Calculated properties

the reaction Al(CH3)I* → AlI* + CH3* on Mo(321) by harmonic transition-state theory on rev-vdW-DF2 (remark: this method missed its lab check on barriers; no saddle, as the path falls straight to the products; a reactant or product has no intact minimum) -> log10(k_rev/s⁻¹) at 300 °C, per site at unit coverages 3.3
reaction HCOOH* → HCO* + OH* on Ru(10-15) precovered with 0.6 cymene per nm², 1.69 nm² cell, cymene: p-cymene by harmonic transition-state theory on rev-vdW-DF2 (remark: this method missed its lab check on clean surfaces' barriers; the search may have missed a lower arrangement of the layer) -> log10(k_rev/s⁻¹) at 300 °C, per site at unit coverages -0.4
reaction Ti(cyclo[CCHCHCHCH])Cl3* → TiCl3* + cyclo[CCHCHCHCH]* on Si-terminated C54-TiSi2(111) by harmonic transition-state theory on rev-vdW-DF2 (remark: this method missed its lab check on barriers; the surface itself rearranges) -> log10(k_rev/s⁻¹) at 300 °C, per site at unit coverages 6.3
MoSi2(10-11) surface reaction SiH2F* → SiH2* + F* (hexagonal crystal structure, Si-terminated slab) by harmonic transition-state theory on optB88-vdW//rev-vdW-DF2 (remark: the same calculation in rev-vdW-DF2 missed its lab check on barriers; the surface itself rearranges; further bonds break past the saddle) -> log10(k_rev/s⁻¹) at 300 °C, per site at unit coverages 10.0